Simulation summary

| formula | system | theory | remark | result |
|---|---|---|---|---|
| single Na atom on freestanding pristine monolayer MoS2 in the 1H phase | - | RPBE on r2SCAN+rVV10 geometries | not checked against measurements | through-plane migration barrier across the sheet from the landing site 8.15 eV |
| interstitial C at the asymmetric 53° grain boundary (12 -10 -2 3)/(-4 -6 10 13) in hcp Ru | site ranked 104 of 123 from the most stable by a learned potential, 0.77 solute atoms per nm² | r²SCAN | not checked against measurements | segregation energy E_seg, referenced to the lowest-energy site in bulk Ru (negative means segregation is favorable) 0.24 eV |
| gas-phase dissociation FeCpH(CO)2 → FeCpH(CO) + CO | - | PBE0-D3(BJ)//ωB97X-D3(BJ) | not checked against measurements | ΔE_diss(0 K) 1.71 eV |
| gas-phase ion-pair formation e⁻ + MgH(OMe) → Mg(OMe)⁺ + H⁻ + e⁻ | - | PBE0-D3(BJ)//ωB97X-D3(BJ) | not checked against measurements | reaction threshold energy from thermochemistry at 0 K 9.70 eV |
| surface reaction CH2C* → CHC* + H* on the Si-terminated IrSi(011) surface (axes b < a < c) | - | harmonic transition-state theory on RPBE//rev-vdW-DF2 | - | log₁₀ of the forward rate constant k_f (s⁻¹) at 200 °C 1.1; log₁₀ of the forward rate constant k_f (s⁻¹) at 300 °C 3.2; log₁₀ of the forward rate constant k_f (s⁻¹) at 400 °C 4.7; log10 of the reverse rate coefficient in s⁻¹ per surface site at 300 °C, for unit coverages of the reacting species 7.0 |
| gas-phase ion-pair formation e⁻ + GeCl(OMe) → GeCl⁺ + OCH3⁻ + e⁻ | - | r2SCAN-D4//ωB97X-D3(BJ) | not checked against measurements | reaction threshold energy from thermochemistry at 0 K 9.86 eV |
| tetragonal (P42/nmc) ZrO2 with La on 6.25% of the cation sites, compensating vacancies on 1.56% of the O sites and uncompensated vacancies on 3.12% of the O sites | stress-free, one quasi-random Zr30La2O61 cell | r²SCAN | not checked against measurements | one third of the trace of the optical dielectric tensor 5.47 |
| NF3 on unpassivated TiN(100) | coverage 0.86 × 10¹⁴ cm⁻², molecular state | r2SCAN+rVV10 | the program warned about an electronic state; at best metastable, as a reacted form is lower in r2SCAN+rVV10 | adsorption-induced deformation energy of the surface 0.02 eV; deformation energy of the adsorbate 0.00 eV; ΔE_int of the deformed adsorbate and slab -0.53 eV; nonlocal dispersion contribution to the adsorption energy -0.22 eV; ΔZPE of adsorption 0.00 eV; highest harmonic vibrational frequency of the adsorbate 859 cm-1 |